[r²SCAN] Y2OsPt3Si4 (yttrium osmium platinum silicide) (space group P-4m2), +1.2% isotropic strain within the (001) plane: perpendicular strain ε_⊥ along the (001) normal = -1.149 %
[r²SCAN] intermetallic ZrTi7Au2Ag2 (space group I4mm), +2.25% isotropic strain within the (001) plane: perpendicular strain ε_⊥ along the (001) normal = -3.116 %